Calculated properties

| Compound | Space group | Case | Functional | Remark | Electron effective mass m* [m_e] | measured |
|---|---|---|---|---|---|---|
| SnSi6C7 | R3m | - | DFT-PBEsol | - | 0.39 | - |
| AgBiO2 | Pmc21 | - | DFT-PBE | - | 0.37 | - |
| β-Si3N4 | P63/m | +1% biaxial strain in the (10-10) plane | GFN1-xTB (tight binding) | - | 1.30 | Si3N4 (amorphous): electron mass 0.5 m_e (film, approximate value) |
| Mg6SeSTe4 | P3 | - | DFT (LDA) | - | 0.20 | - |
| Cd3ZnTe2Se2 | Pm | - | DFT-PBEsol | - | 0.06 | - |
| ordered FeGa1.5Al1.5 | P2/m | biaxially strained by +1.5% in the (001) plane | DFT (LDA) | doubtful | 1.01 | - |
| double perovskite cesium silver indium bromide | - | - | DFT-r2SCAN | - | 0.21 | - |
| tungsten trioxide (WO3) | P21/c | - | revTPSS | - | 0.47 | - |